At the HSE06 level, TiTaRu4AlSi [P4/mmm, No. 123] shows a formation energy of -1.06 eV/atom. At the DD-r2SCANH with spin-orbit coupling level, TlCuSe4 [P21/c] shows a computed band gap of 1.13 eV. According to phonons alone in r2SCAN, at 300 K, Ti2SiC MAX phase (spin-orbit: if heavy) has a phonon-limited resistivity at 300 K in r2SCAN, with any correction for spin-orbit coupling of 17.61 μΩ cm and a mean free path of electrons at 300 K in r2SCAN, with any correction for spin-orbit coupling of 7.8 nm. At the r²SCAN level, TiNbRu2 [Pm-3m] shows a magnetic moment of 0.00 μB/atom. According to r²SCAN, LaGdAl2O6 [R32] (remark: the magnetic order is undecided) has a largest atomic moment of 6.88 μB, a magnetisation of 0.77 T and a lead of parallel spins over the best other order of 0.0 meV per magnetic atom. At the HSE06 level, Al2SnO5 [P2/m] shows a computed least direct gap of 3.95 eV and a computed band gap with spin-orbit coupling of 3.94 eV. At the r²SCAN level, MgZr(BO3)2 [R-3] (temperature: 300) shows a lattice thermal conductivity in its best direction at 300 K by the Boltzmann equation in r2SCAN of 9.87 W/(m K), a mean lattice thermal conductivity with one isotope of each element at 300 K by the Boltzmann equation in r2SCAN of 9.44 W/(m K), a share of the heat-carrying phonons' scattering that is by four-phonon collisions at 300 K by the Boltzmann equation in r2SCAN of 4.4 %, a free path beyond which half of the heat is carried at 300 K by the Boltzmann equation in r2SCAN of 31.9 nm, a lattice thermal conductivity along a at 300 K by the Boltzmann equation in r2SCAN of 9.87 W/(m K) and a lattice thermal conductivity along b at 300 K by the Boltzmann equation in r2SCAN of 9.87 W/(m K). According to r²SCAN, PaRhSn [P-62m, No. 189] has a shear modulus of 48 GPa and a Young's modulus of 127 GPa.